Calculated properties

r2SCAN+rVV10 run on ThCl2 (P-3m1) finished: E_exf = 15.1 meV/Å^2
r2SCAN+rVV10 run on Zn2P2Se6 (P-31m) finished: E_exf = 16.5 meV/Å^2
LDA run on RhTe3 (C2/m) finished: E_exf = 24.1 meV/Å^2
r2SCAN+rVV10 run on Hf2GeTe2 (R-3m) finished: E_exf = 24.1 meV/Å^2